ordered In0.5Ga0.5AlO3 [R3], +3% strain along [11-20], no Poisson relaxation | optB88-vdW | average electron effective mass: 0.28 m₀
ordered W0.75Mo0.25Te2 [Pmm2] | rev-vdW-DF2 (remark: doubtful) | average electron effective mass: 0.45 m₀